r2SCAN predicts that intermetallic Sc2In3 [P4/m] has a V/N of 23 Å3/atom.
Meep, on r2SCAN+rVV10 gives intermetallic Ba2Cd2Bi3 [C2/m] a polarization extinction ratio (PER) of the wire grid at 193 nm of 8.4 dB and a wire-grid polarizer transmittance at 193 nm of 24 %.